First-principles data

Crystal & Symmetry & Theory & Result \\
\hline
orthorhombic BeZnGe$_2$N$_4$ & Pmn2$_1$ & r2SCAN+rVV10 & total magnetic moment per atom 0.00 μ_B/atom \\
rhombohedral PtAgTe$_3$ & R3m & r2SCAN with spin-orbit coupling & Fermi-surface-averaged spin splitting in r²SCAN 142 meV \\
tetragonal Pd$_2$Zr & I4/mmm & r²SCAN & total magnetic moment per atom 0.00 μ_B/atom \\
hexagonal Ga$_6$K$_2$Se$_7$ & P-6 & r2SCAN+rVV10 & total magnetic moment per atom 0.00 μ_B/atom \\
(NO2F)2(ClF) & Pm & r²SCAN & ρ 1.57 g/cm^3; E$_{compound}$ − E$_{competing}$ phases 23 meV/atom; cohesion energy 2.94 eV atom⁻¹ \\
LaRu2GaGe & I4mm & phonons alone in PBEsol, at 300 K & 300 K mean free path of conduction electrons 6.7 nm \\
PaBC & Cmcm & PBEsol & electron-phonon resistivity at 300 K 13.2 micro-ohm cm \\
Fe2Be & I4/mmm & r²SCAN & computed bandgap 0.00 eV \\
cubic InBr & Pm-3m & r2SCAN+rVV10 & electron band mass 0.18 m0 \\
NaCaAl4 & F-43m & r²SCAN & ρ 2.27 g/cm^3; E$_{compound}$ − E$_{competing}$ phases 21 meV/atom; cohesion energy 3.08 eV atom⁻¹; density of states at the Fermi level 0.60 per eV per atom \\
LiBi2 & I4/mmm & r²SCAN & formation energy -0.19 eV atom⁻¹ \\
tetragonal InAg$_5$Sr & I-4m2 & r²SCAN & highest zone-centre vibrational wavenumber excluding the longitudinal-optical (LO) shift 185 cm⁻¹; lowest optical phonon frequency 62 cm⁻¹; frequency of Sr vibrating in phase with its periodic images 107 cm⁻¹ \\